Simulation summary

| formula | symmetry | case | functional | remark | result |
|---|---|---|---|---|---|
| α-cristobalite SiO₂(101) slab with single (Q3) silanols at a coverage of 4.9 nm⁻² | - | surface O atom (bonded to Si, and to Zn of the adsorbate; 0.2 Å below the adsorbate-free surface's top heavy atom) beside the adsorbed product of the step Zn-O-H* + Hf(NMe2)4 → Zn-O-Hf(NMe2)3* + HNMe2 (earlier: ZnMe2 binds at O-H and loses Me as CH4, then H2O replaces the grafted group's Me with OH, releasing CH4), coverage 0.61 per nm² | HSE06 ΔSCF on r2SCAN+rVV10 geometries | its lab check passed, but had no case like this; the product may have lower forms | O 1s core-electron binding energy (CEBE) from the adsorbate-free substrate's vacuum level on a scale anchored to one measured line 536.05 eV; binding energy offset of the oxygen 1s photoemission peak from the substrate's own peak -1.91 eV |
| the gas-phase protolysis Ti(N(CH3)2)4 + NH3 → Ti(N(CH3)2)3(NH2) + HN(CH3)2 | - | - | PBE0-D3(BJ)//ωB97X-D3(BJ) | the same calculation in ωB97M-V missed its lab check on transition metals' reaction enthalpies | reaction enthalpy ΔHr (298 K) 13.6 kJ mol⁻¹ |
| amorphous indium-gallium oxide (3:1 In:Ga) | - | In atom (bonded to 5 O; to 6 O without the defect; 2.53 Å from the defect) at an O vacancy (charge 0; the missing O was bonded to 3 In and 1 Ga; nearest metals In at 1.9 Å, In at 2.2 Å, In at 2.5 Å, Ga at 3.1 Å and Ga at 3.5 Å) | r²SCAN | not checked against measurements; a learned potential made the glass; it may ionize in a larger cell; includes a lasting rearrangement of the glass; with the core hole its sign may differ | initial-state In 1s core-level shift (CLS) from the mean In binding energy in the defect-free film 0.30 eV; initial-state In 1s core-level shift (CLS) from the same atom's binding energy in the pristine structure 0.24 eV |
| elementary step CH₂CCC* + * → CH₂C* + C2* on Ru(101̄5) | - | - | rev-vdW-DF2 | not checked against measurements | ΔrE for separately adsorbed species -0.85 eV |
| the reaction Al(CH3CH(CH2)CH3)(hfac)* → Al(hfac)* + CH3CH(CH2)CH3* on Al-terminated θ-CuAl2(001) | - | hfac: hexafluoroacetylacetonate | optB88-vdW//rev-vdW-DF2 | this method puts whole depositions too far uphill | ΔrE for separately adsorbed species 1.02 eV |
| Cu | Fm-3m | free-standing 0.83 nm thick (111) film, 4 atomic layers | r²SCAN | - | relaxed interlayer spacing d_1,2 (layers numbered from the top) 2.040 Å; relaxed interlayer spacing d_2,3 (layers numbered from the top) 2.049 Å; relaxed interlayer spacing d_3,4 (layers numbered from the top) 2.040 Å |
| Nb₇P₄ | C2/m | - | rev-vdW-DF2 | not checked against measurements | E_form (from solid Nb and black phosphorus) -0.9 eV/atom |
| gaseous Ru(acac)2(CO)2⁺ | - | doublet, cation of: bis(acetylacetonato)dicarbonylruthenium | ωB97X-D3(BJ) | - | E_ZPE 6.695 eV |
| Ag₅Ba | P6/mmm | - | r²SCAN | not checked against measurements | total EPC strength λ 0.729; electron–phonon transport coupling parameter λtr for current along a 0.911; λtr along the c axis 0.966; logarithmic mean phonon energy, ω_log 7.31 meV |
| perovskite-phase SrTiO₃ | - | (110) film at -2% biaxial strain, space group Imm2, pseudocubic axes a ≤ b | r2SCAN+rVV10 | this method missed its lab check; functionals disagree on whether it's polar; the cell is polar, so this may be a frozen ferroelectric's response; r2SCAN+rVV10 missed a lab check of how strain shifts anatase's soft mode; omits the quantum motion that keeps real SrTiO3 non-polar | soft-mode frequency ωs in the a direction 48 cm⁻¹; soft TO mode frequency for E ∥ b 48 cm⁻¹; frequency of the soft mode polarized along c 148 cm⁻¹; soft-mode fraction of the ionic dielectric constant along a 0.72; soft-mode dielectric strength normalised to the sum over all polar phonons (E ∥ b) 0.71; fractional soft-mode contribution to ε_ion along c 0.84 |
| 3C-SiC | - | Ge atom occupying a C lattice site, charge +2, 2 unpaired electrons | GGA-PBEsol | rough, as its electronic state depends on the k-points | shortest Ge–Si distance around Ge (×3) 2.22 Å; harmonic germanium–silicon stretch constant for the 3 closest silicon atoms 12.0 eV/Å²; interatomic distance r(Ge–Si) to the 4th closest Si atom 2.23 Å; k_stretch(Ge–Si) for the 4th nearest Si 13.5 eV/Å² |
| aqueous-phase F⁻ attack that cleaves the Si–N bond of the SiN_x model cluster SiF₃-NHSiH₃ | - | 1 further explicit water, etchant at 1 mol/L, an alternative to the lowest path found, associative path | PBE0-D3(BJ)/SMD//B3LYP-D4 | this method missed its lab check; with so few waters the separated reactants lie too high, so the etchant seems too reactive; ωB97M-V's Si-N barriers are far below those from measured etch rates | Δ‡G at 25 °C (greatest increase from the reactants or any preceding local minimum) 79.8 kJ mol⁻¹ |